Computed values

Crystal & Symmetry & System & Theory & Effective mass of electrons [m0] \\
\hline
C6Br6 & P2_1/c & - & N12 & 0.66 \\
C28H22O2S4 & P2_1/c & at a pressure of 0.5 GPa & DFT-LDA & 2.57 \\